{"formula": "short-circuited TiN(111)/Hf0.5Zr0.5O2(001)/TiN(111) capacitor with a polar Pca2_1 film and Ti-terminated electrodes", "case": "8 cation planes thick, ordered alloy, rock-salt TiN strained to fit the film, abrupt single-domain model, polarization counted from cubic fluorite, polarized from bottom to top, with one added O atom between cation planes 5 and 6 from the bottom, one per 79 Å², neutral cell", "xc": "PBEsol with a finer k-mesh on r²SCAN+rVV10 geometries", "remark": "not checked against measurements; the added atom left the layer that it was put in; the film became distorted at an interface", "uncorrected formation energy of the extra O referenced to O2 at 0 K [eV]": -4.34}